Calculations on the gas-phase reaction HfI4 + cyclo[NHSiH2NHSiH2] → Hf(cyclo[NSiH2NHSiH2])I3 + HI (second reactant: a molecular model of a silazane ring of two Si; surface modeled: silicon nitride) with transition-state theory with Eckart tunneling on PW6B95-D3(BJ)//ωB97X-D3(BJ) (remark: not checked against measurements; a structure keeps a stray imaginary mode) yield a log10 k_HPL at 100 °C (k in cm³/molecule/s) of -20.1, a log10 k_HPL at 200 °C (k in cm³/molecule/s) of -18.9, a log10 k_HPL at 300 °C (k in cm³/molecule/s) of -18.2 and a log10 k_HPL at 400 °C (k in cm³/molecule/s) of -17.6.
With harmonic transition-state theory on rev-vdW-DF2, we obtain for the reaction cyclo[C(CH2CH3)(Si)CHCHCHCH]* → (EtCp)* + Si* on Ru/Si-terminated CsCl-type RuSi(110) (remark: this method missed its lab check on barriers) a decadic logarithm of the forward rate coefficient in s⁻¹ at 200 °C of 7.3, a decadic logarithm of the forward rate coefficient in s⁻¹ at 300 °C of 8.5, a decadic logarithm of the forward rate coefficient in s⁻¹ at 400 °C of 9.3 and a 300 °C reverse rate constant per site at unit coverages, log10(k/s⁻¹) of 9.0.
With r2SCAN+rVV10, we obtain for wurtzite Ga0.75Sc0.25N with In on 16.7% of the cation sites (stress-free, one quasi-random Ga28Sc12In8N48 cell) (remark: the same calculation in HSE06 missed its lab check) a calculated E_gap (counting any defect levels) of 2.28 eV.
With r2SCAN+rVV10, we obtain for the reaction SiH2Cl2(g) → SiHCl2* + H* (dissociative adsorption) at the two atoms of one dimer (bare Ge and bare Ge) on clean Si0.5Ge0.5(001)-2×1, strained to the lattice of Si (−2.0%) (2.36 nm² cell) (remark: not checked against measurements; one random arrangement of the alloy) a reactant adsorption energy (negative if bound) of -0.41 eV and an energy of the product relative to the separated reactants of -1.66 eV.
With r2SCAN+rVV10, we obtain for initially clean MgO(100) with 5.7 adsorbed HBr molecules per nm² (1.41 nm² surface cell) (remark: a rebuilt layer, which a real surface needn't reach) a surface-modification-induced change in vacuum level relative to the electrostatic potential at the slab center of 2.73 eV.
With r2SCAN+rVV10, we obtain for V-substituted orthorhombic Pca2_1 ZrO2 (V on 12.5% of cation sites) compensated by vacancies on 3.12% of cation sites (at zero stress, one Zr27V4O64 SQS realization, spatially uniform switching, roles of polar and spacer layers exchanged) a cell volume per cation at the saddle point of 34.10 Å^3 and a calculated E_gap (at the transition state) of 1.95 eV.
Calculations on the reaction HCl(g) → HCl(surface, split or whole) on rearranged form of bare monoclinic HfO2(001), after adsorbing 5.7 HCl per nm² (1.05 nm² cell) with rev-vdW-DF2//r2SCAN+rVV10 (remark: not checked against measurements; a rebuilt layer, which a real surface needn't reach) yield an average reaction energy from zero to this coverage of -1.51 eV and a ΔEr averaged over the coverage interval starting at 2.8 nm⁻² and ending at this coverage of -1.11 eV.
Calculations on a defect pair of the vacancy and substitutional germanium (V_Si–Ge_Si) in c-silicon (N↑ − N↓ equivalent to 0 μB at q = 0 and 1 μB at q = -1, higher-lying local minimum at q = -1) with DFT-r2SCAN (remark: the spin is unsure; such values missed their lab check) yield a relaxation energy in charge state 0, from the equilibrium geometry of charge state -1 of 0.13 eV, a Huang–Rhys factor on the q = 0 potential energy surface, starting from the q = -1 structure of 10, an effective mode energy in charge state 0, one-dimensional 0/-1 configuration coordinate of 13 meV, a relaxation energy in charge state -1, from the equilibrium geometry of charge state 0 of 0.14 eV, a Huang–Rhys factor on the q = -1 potential energy surface, starting from the q = 0 structure of 10 and an effective mode energy in charge state -1, one-dimensional 0/-1 configuration coordinate of 13 meV.
With scalar-relativistic r2SCAN, we obtain for the Rh–Re pair (neutral atoms, isolated) (lowest-energy electronic solution found, head-on encounter, energy as ECM) (remark: not checked against measurements; lacks spin-orbit coupling, which matters here) a distance of closest approach at 1 eV of 1.757 Å, a distance of closest approach at 3 eV of 1.690 Å, a distance of closest approach at 10 eV of 1.556 Å, a distance of closest approach at 30 eV of 1.387 Å and a distance of closest approach at 100 eV of 1.166 Å.
With DFT-PBEsol, we obtain for a rutile TiO2 supercell (8 formula units) with 2 Ga and 1 W substituting for Ti atoms (configuration: lowest energy found, geometry: stress-free, space group: C2, axes: ideal rutile with a ≤ b, single domain, 0 K, fixed strain) (remark: the same calculation in r2SCAN+rVV10 missed its lab check; functionals disagree over twofold along one direction; functionals disagree on whether it's polar; the cell is polar, so this may be a frozen ferroelectric's response; undoped rutile TiO2 comes out much too soft) an orientationally averaged static dielectric constant of 117, a static κ along the a axis of 139, a b-axis static dielectric constant of 139 and a static εr along c of 74.8.
With r2SCAN+rVV10, we obtain for an unsupported 4-cation-layer slab model of the rutile (P42/mnm) GeO2 (110) surface (biaxial strain ε = +2%, bare surfaces) (remark: not checked against measurements) a surface energy (mean of both faces, relative to the equally strained crystal) of 1.42 J m-2, an energy relative to the bulk rutile (P42/mnm) phase without strain of 460.4 meV per cation, an energy of the equally strained crystal that it was cut from relative to the bulk rutile (P42/mnm) phase without strain of 46.5 meV per cation and a magnitude of the vacuum-level step across the film of 0.00 eV.
Calculations on zinc-blende-type Al0.75Sc0.25N alloyed with Y at a cation fraction of 4.17% (unstressed, disorder represented by a single Al34Sc12Y2N48 quasirandom cell) with DFT-r2SCAN (remark: not checked against measurements) yield a lattice parameter a of 4.532 Å.
With r2SCAN with HSE06 band edges, we obtain for phosphorus on the barium site (P_Ba) in tetragonal BTO (P4mm) (Δμi = 0 for all elements, relative to the elemental phases) (remark: the perfect host is probably unstable at 0 K; not checked against measurements) a formation energy for EF in the middle of the band gap of 3.11 eV and a stable charge state q at midgap EF of 3 e.
With harmonic transition-state theory on optB88-vdW//rev-vdW-DF2, we obtain for the reaction CH3CH* → CH3* + CH* on Al-terminated γ-TiAl(110) (remark: the same calculation in rev-vdW-DF2 missed its lab check on barriers) a decadic logarithm of the forward rate coefficient in s⁻¹ at 200 °C of -0.5, a decadic logarithm of the forward rate coefficient in s⁻¹ at 300 °C of 1.9, a decadic logarithm of the forward rate coefficient in s⁻¹ at 400 °C of 3.7 and a 300 °C reverse rate constant per site at unit coverages, log10(k/s⁻¹) of -1.1.
Calculations on a C atom (bonded to 3 H and C) of intact adsorbed Pt(MeCp)Me3 on clean (111) surface of iridium (surface coverage 0.98 nm⁻²) with RPBE ΔSCF on r2SCAN+rVV10 geometries (remark: not checked against measurements) yield a core-level C 1s binding-energy shift (relative to C bonded to 3 H and C in gaseous Pt(MeCp)Me3, after adding the adsorbate-free surface's work function) of -0.72 eV.
With DFT-r2SCAN, we obtain for the P63mc phase of ZnO incorporating 1.2×10²¹ Hf atoms per cm³ in place of 2.78% of its Zn atoms (periodic neutral impurities, r2SCAN lattice of the undoped host) (remark: not checked against measurements) a direction-averaged linear strain of the lattice at zero stress of 0.541 %, a stress-free strain along c of 0.413 %, a lattice strain perpendicular to the c axis upon cell relaxation of 0.605 %, a doping-induced linear strain coefficient β (ε = βN) of 4.60 Å^3 and a calculated strain-induced band-gap shift (dopant lattice strain only) of -0.022 eV.